Computed values

Within r2SCAN, monoclinic Li₃InCl₆ is found to have a magnetic moment of 0.00 μB/atom.

Within PBE, LiCuMnS2 [P-4m2] is found to have a magnetic moment of 0.00 μB/atom.